Computed values

ωB97X-D3(BJ) predicts that gaseous Ti(GeH3)(NMe2)3⁺ (doublet, cation of: tris(dimethylamido)(germyl)titanium) has a Hirshfeld partial charge on titanium of 0.51 e, a Hirshfeld charge on the germyl ligand of 0.18 e, a Hirshfeld charge on each NMe2 ligand of 0.11 e, a Hirshfeld spin on Ti of 0.33, a Hirshfeld spin population on the germyl ligand of 0.25 and a Hirshfeld spin population of each N(CH₃)₂ group of 0.14.